Crystal & Space group & Case & Functional & Remark & m_e* [m0] \\
\hline
Cu2NbVO6 & R3, rhombohedral & -3% [0001] uniaxial strain & EV93 & doubtful & 2.95 \\
ordered Mg0.5Zn0.5O & Cm, monoclinic & - & r²SCAN & - & 0.30 \\
Al2SnSe & I-42d, tetragonal & - & LAK & - & 0.11 \\
Sc2AsSbO8 & Cmmm, orthorhombic & - & r2SCAN+rVV10 & - & 0.36 \\